crystal  case  method  transition level above valence band (+1/0) [eV]  transition level below conduction band (+1/0) [eV]  transition level above valence band (-2/-3) [eV]  transition level below conduction band (-2/-3) [eV]
B-O₅Ta₂  Mg(Ta)  DD-RSH-CAM  1.86  3.80  2.44  3.22